Simulation summary

Sc4AsS4 [C2/m] (+3% [100] uniaxial strain) was studied in DFT-HSE06, where its theoretical energy gap equals 0.00 eV. Within PET-OMat-S (machine-learned potential), MgIrRhAl [F-43m] is found to have a Hill shear modulus of 94.82 GPa, a modulus of elasticity (Hill average) of 240.0 GPa, a stiffness matrix element C11 of 288.8 GPa, a stiffness matrix element C12 of 111.3 GPa, a stiffness matrix element C44 of 99.08 GPa and a Poisson's ratio (Hill) of 0.265.